Compound & Symmetry & System & Theory & Remark & Volume [Å³ per atom] \\
\hline
monoclinic Mn4P3 & #12 & pressurized to 3 GPa & r2SCAN & - & 12 \\
PbHg4S5 & I4/mmm & - & GAM & - & 25 \\
tetragonal Sr4Sb2S & #139 & - & r2SCAN & - & 37 \\
trigonal Cr6O & #162 & - & r2SCAN & - & 11 \\
rhombohedral Na2ZrSeO6 & #148 & biaxial ε_∥ = -2%, (0001) plane & PBEsol & - & 11 \\
tetragonal Rb3SiH7 & #127 & - & PET-MAD-S 1.6 (machine-learned potential) & - & 16 \\
rhombohedral TiZrCN & #160 & - & PET-OMAD-S (machine-learned potential) & - & 11 \\
monoclinic In4NP2As & #6 & biaxial ε_∥ = -2%, (100) plane & PBEsol & - & 22 \\
orthorhombic TiTaCo & #69 & biaxial ε_∥ = +3%, (010) plane & EAM (force field) & - & 16 \\
monoclinic C4H10N2S4 & #14 & pressurized to 8 GPa & vdW-DF-cx & doubtful: the k-mesh, or the interpolation on it, may be too coarse & 9 \\
hexagonal AgCdCO3H & #187 & - & PBEsol & - & 12 \\
orthorhombic InGa4P4Sb & #44 & biaxial ε_∥ = -2%, (001) plane & PBEsol & - & 22 \\
cubic YCdAl4 & #216 & - & r2SCAN & - & 20 \\
Ba2CaN2 & I4/mmm & - & PET-OMAD-S (machine-learned potential) & - & 25 \\
tetragonal ordered Sn0.5Ge1.5Pb3 & #119 & - & MS1 & - & 35 \\
tetragonal FeAlGe & #107 & - & SevenNet-0 (machine-learned potential) & - & 13 \\